Calculated properties

Compound & Space group & Functional & Result \\
\hline
CuGa2Se4 & I-42m & r²SCAN & interband imaginary permittivity ε″ at 3 eV 2.1; interband imaginary permittivity ε″ at 5 eV 9.1 \\
F1 I2 La1 & P6_3/mmc, no. 194 & HSE & calculated band gap 3.70 eV \\
Ce2I3Cl2 & C2/m & r²SCAN+U & calculated band gap including spin-orbit coupling 0.25 eV \\
Cs1 F6 Fe1 Rb1 & I-4m2, no. 119 & r²SCAN+U & electric field gradient (EFG) V_zz at cesium nuclei -0.144 ×10²¹ V/m²; η of the EFG at Cs 0.00; Cs quadrupolar coupling magnitude 0.012 MHz; highest ν_NQR(Cs) 0.003 MHz; electric field gradient (EFG) V_zz at rubidium nuclei -0.24 ×10²¹ V/m²; η of the EFG at Rb 0.00 \\
O6 Sb1 Sc1 Ta1 & P4_2nm, no. 102 & r²SCAN & CIELAB lightness 52; CIELAB a* 0.00; color parameter b* 17; C* value in CIELAB color space 17 \\
La1 Pd2 Y1 & Amm2, no. 38 & r²SCAN & interband ε_2 averaged over 800–2500 nm 28 \\
B2 Ce1 O6 Rb2 & R-3m, no. 166 & r²SCAN & electron DOS mass m_de 29 m_0; 300 K effective density of conduction-band states N_C 3.9e+21 cm^-3; CB1–CB2 separation 0.15 eV; effective hole mass 2.4 m_0; m*_DOS,h 3.6 m_0; effective density of states at the valence band edge at 300 K 1.7e+20 cm^-3 \\
B1 Co1 Ti1 & P-62m, no. 189 & r²SCAN & mean Bader atomic volume of titanium 8.5 Å^3; mean Bader atomic volume of cobalt 11.4 Å^3; mean Bader atomic volume of boron 10.4 Å^3 \\